{"compound": "Nb3W4Mo4", "space_group": "C2/m", "system": "(110) surface, 8.9 Å film", "method": "r2SCAN", "computed E_g [eV]": 0.0}